DFT results

Formula; Symmetry; Method; Remark; Result; observed
hexagonal MgB2; -; r2SCAN0; the same as without the splitting, since it is a metal in r²SCAN0; NAC-corrected ω_max at Γ 757 cm⁻¹; -
wulfenite (PbMoO4); I41/a; rVV10; -; "lattice constant a 5.499 Å; cell length c 12.199 Å"; a = 5.435, c = 12.11 Å (wulfenite)